Computed values

compound, system, method, remark, result
perovskite SrTiO3 with 6 Ca for Sr in 8 formula units, "one quasi-random cell, stress-free, space group P42mc, pseudocubic axes a ≤ b ≤ c", DFT (LDA), not checked against measurements; the perovskite cell's tilts and polarity may come from its cation order, mean bond angle at the anions that join octahedra 156.5 degrees
perovskite compound CdHfO3, "unstressed R3c structure, pseudo-cubic axes ordered a ≤ b ≤ c", r2SCAN+rVV10, not checked against measurements, mean bond angle at the anions that join octahedra 145.4 degrees; largest deviation of a cell angle from 90° 2.1 degrees
Ca-substituted perovskite SrTiO3 (4 Ca on Sr sites per 8 formula units), "one quasi-random cell, (001) film clamped to the lattice of LaNiO3, space group Pm, pseudocubic axes a ≤ b", r2SCAN+rVV10, not checked against measurements; the perovskite cell's tilts and polarity may come from its cation order; for one orientation of the dopants, mean bond angle at the anions that join octahedra 160.9 degrees
Ruddlesden-Popper phase Ba4Sn3O10, "sp. gr. I4/mmm, zero external stress, indexed on the ideal Ruddlesden-Popper cell, b ≥ a", DFT (LDA), not checked against measurements, mean bond angle at the anions that join octahedra 179.1 degrees
Ca-substituted perovskite SrTiO3 (4 Ca on Sr sites per 8 formula units), "single SQS, (110) film under -2% biaxial strain, space group Pm, pseudocubic axes a ≤ b", DFT-PBEsol, not checked against measurements; the perovskite cell's tilts and polarity may come from its cation order; for one orientation of the dopants, mean bond angle at the anions that join octahedra 159.7 degrees; largest deviation of a cell angle from 90° 2.0 degrees
perovskite SrTiO3 with 4 Ca for Sr in 8 formula units, "one quasi-random cell, (001) film clamped to the lattice of SrVO3, space group Pm, pseudocubic axes a ≤ b", r2SCAN+rVV10, not checked against measurements; the perovskite cell's tilts and polarity may come from its cation order; for one orientation of the dopants, mean bond angle at the anions that join octahedra 161.1 degrees
perovskite compound SrTiO3, "unstressed R3c structure, pseudo-cubic axes ordered a ≤ b ≤ c", DFT-PBEsol, not checked against measurements; its symmetry isn't settled, mean bond angle at the anions that join octahedra 170.4 degrees; largest deviation of a cell angle from 90° 0.1 degrees
perovskite compound LaLuO3, "orthorhombic Pnma, fully relaxed, pseudocubic setting with a ≤ b ≤ c", r2SCAN+rVV10, not checked against measurements, mean bond angle at the anions that join octahedra 143.0 degrees; largest deviation of a cell angle from 90° 1.7 degrees